| compound | symmetry | system | functional | remark | defect formation energy [eV] |
|---|---|---|---|---|---|
| WMoS4 | P-6m2, No. 187 | neutral point defect Va(S) (next to 3 Mo), 24-atom cell, from the pure elements | DFT (LDA) | doubtful: it includes the strain energy of another functional's geometry | 3.4 |
| ZnCu2Ni | P4/mmm, No. 123 | neutral point defect Va(Cu), 32-atom cell, from the pure elements | DFT (r2SCAN) | - | 1.2 |
| Rh2O3(II)-type aluminium oxide | - | neutral point defect Va(O) (site 2 of 2), 40-atom cell, O-rich | SevenNet-0 (machine-learned potential) | - | 7.6 |
| InSc6N7 | Immm, No. 71 | neutral point defect Va(Sc) (site 1 of 3), 28-atom cell, from the pure elements | PET-OMat-S (machine-learned potential) | - | 9.2 |
| NbTa7 | Im-3m, No. 229 | neutral point defect Va(Nb), 32-atom cell, Ta-rich | DFT (PBE) | - | 3.0 |
| half-Heusler SnPtTi | F-43m, No. 216 | neutral point defect Va(Sn), 24-atom cell, from the pure elements | DFT (r2SCAN) | - | 4.4 |
| cubic HgCsCl3 | Pm-3m, No. 221 | neutral point defect Va(Hg), 40-atom cell, from the pure elements | PET-OMat-S (machine-learned potential) | - | 1.3 |
| hafnium orthosilicate (HfSiO4) | Cmmm, No. 65 | neutral point defect Va(O) (next to 2 Si), 24-atom cell, from the pure elements | DFT (PBEsol) | - | 5.5 |
| wurtzite AlAs | P63mc | neutral As interstitial, 36-atom cell, Al-rich | PET-OMat-S (machine-learned potential) | - | 3.8 |
| zinc telluride (ZnTe) | F-43m, No. 216 | neutral point defect Zn(Te), 32-atom cell, Te-rich | MACE-MPA-0 (machine-learned potential) | - | 3.7 |
| NiPt3Si4 | Pm, No. 6 | neutral point defect Ni(i), 32-atom cell, from the pure elements | DFT (PBE) | doubtful: it includes the strain energy of another functional's geometry | 0.7 |
| In2Mg | C2/m, No. 12 | neutral point defect Va(Mg), 27-atom cell, In-rich | r²SCAN+rVV10 | doubtful: it includes the strain energy of another functional's geometry | 0.5 |
| Sn3Ge6Si | Cm, No. 8 | neutral point defect Va(Sn) (site 3 of 3), 30-atom cell, from the pure elements | PET-MAD-S 1.6 (machine-learned potential) | - | 2.4 |
| Sn3Ge5 | P3m1 | neutral Sn-on-Ge antisite (site 3 of 5), 32-atom cell, Sn-rich | DFT (PBE) | - | 0.3 |
| ReSTe | I-4m2, No. 119 | neutral point defect Va(S), 24-atom cell, from the pure elements | revPBE | doubtful: it includes the strain energy of another functional's geometry | 3.2 |
| Ge3Si3N8 | P31c, No. 159 | neutral point defect Va(N) (next to 1 Ge and 2 Si), 28-atom cell, from the pure elements | DFT (PBEsol) | - | 4.5 |
| tetragonal tungsten silicide | - | neutral point defect Va(Si), under -0.5% of biaxial strain in the (001) plane, 27-atom cell, W-rich | DFT (PBEsol) | - | 2.1 |
| BiSb3SeTe5 | Cm, No. 8 | neutral point defect Va(Sb) (site 3 of 3), 30-atom cell, from the pure elements | r²SCAN+D3(BJ) | doubtful: it includes the strain energy of another functional's geometry | 1.8 |
| Zn4MgO5 | R-3m, No. 166 | neutral point defect Va(Mg), 40-atom cell, from the pure elements | DFT (PBE) | - | 6.8 |
| WTa | Pm-3m, No. 221 | neutral point defect Va(Ta), 32-atom cell, Ta-rich | SevenNet-l3i5 (machine-learned potential) | - | 3.5 |
| RhIr3 | I4/mmm, No. 139 | neutral point defect Rh(Ir) (site 1 of 2), 32-atom cell, Rh-rich | DFT (PBEsol) | - | -0.1 |
| Pt2Pd2GeSi3 | Pm, No. 6 | neutral point defect Va(Pd) (next to 2 Ge, 4 Pt and 4 Si), 32-atom cell, from the pure elements | DFT (r2SCAN) | doubtful: it includes the strain energy of another functional's geometry | 1.7 |
| InAlPSb | R3m | neutral In vacancy, 28-atom cell, from the pure elements | r²SCAN+rVV10 | doubtful: it includes the strain energy of another functional's geometry | 4.2 |
| TiSnTaS6 | P3m1 | neutral Ti interstitial, 36-atom cell, from the pure elements | SevenNet-0 (machine-learned potential) | doubtful: it includes the strain energy of another functional's geometry | -2.5 |
| TaMoSSe3 | P3m1 | neutral Se-on-S antisite, 24-atom cell, from the pure elements | DFT (PBEsol) | doubtful: it includes the strain energy of another functional's geometry | 0.4 |
| magnesia (MgO) | Fm-3m, No. 225 | neutral point defect Va(Mg), 54-atom cell, Mg-rich | DFT (PBE) | - | 8.1 |
| SiGe3O8 | Immm | neutral Ge vacancy (site 1 of 2), 36-atom cell, from the pure elements | WC | doubtful: it includes the strain energy of another functional's geometry | 10.5 |
| TiZrN | Cmmm, No. 65 | neutral point defect Va(Ti), 24-atom cell, from the pure elements | DFT (PBEsol) | - | 3.6 |
| cubic tantalum monocarbide | - | neutral point defect C(i), 32-atom cell, Ta-rich | DFT (r2SCAN) | - | 7.1 |
| ZrSi2-type hafnium disilicide | - | neutral point defect Va(Si) (next to 4 Hf and 4 Si), 30-atom cell, Hf-rich | optB86b-vdW | doubtful: it includes the strain energy of another functional's geometry | 0.7 |
| ZnMgO2 | R-3m, No. 166 | neutral point defect Li(i), under -1.6% of biaxial strain in the (0001) plane ({111} on the underlying cubic axes), 28-atom cell, from the pure elements | DFT (LDA) | - | 2.8 |
| Si2GeO6 | C2, No. 5 | neutral point defect Va(O) (site 2 of 3), 36-atom cell, from the pure elements | revPBE | doubtful: it includes the strain energy of another functional's geometry | 4.9 |